Simulation summary

At the DFT (PBE) level, Ba3ZrTi2O9 (Pmm2) (P = 16 GPa) shows an average electron effective mass of 0.90 m_0.